Calculated properties

Compound  System  Functional  Remark  Result
amorphous HfO2 with 6.7 F per nm²  O atom (bonded to H and C, and to Hf of the surface; donating an H bond to O) of intact adsorbed acetylacetone (enol), coverage 0.84 per nm²  r²SCAN ΔSCF on r²SCAN+rVV10 geometries  not checked against measurements; one small patch, and a learned potential made the glass; the surface is metastable, as it has a lower form  core-level O 1s binding-energy shift (relative to O bonded to H and C in gaseous Hacac) 1.22 eV; initial-state part of the O 1s shift (relative to O bonded to H and C in gaseous Hacac) 2.44 eV; final-state (screening) part of the O 1s shift (relative to O bonded to H and C in gaseous Hacac) -1.22 eV
(010)-oriented β-Ga₂O₃ with a hydroxylated surface (terminal OH: 5.8 × 10¹⁴ cm⁻², bridging OH: 5.8 × 10¹⁴ cm⁻²)  O atom (in C9H21O3Ti; bonded to C and Ti; accepting an H bond from O; one of 3 alike) of the adsorbed product of the step O-H* + Ti(OiPr)4 → O-Ti(OiPr)3* + iPrOH, coverage 0.73 × 10¹⁴ cm⁻²  PBEsol ΔSCF on r²SCAN+rVV10 geometries  not checked against measurements; the product may have lower forms  core-level O 1s binding-energy shift (relative to O bonded to C and Ti in gaseous Ti(OiPr)4) 0.00 eV